Calculations on FePtNi [#107] with PBEsol+DMFT yield a maximum dynamically screened moment of a d shell in the paramagnetic state of 2.476 μB and a largest instantaneous d-shell moment m$_{inst}$ of 2.739 μB.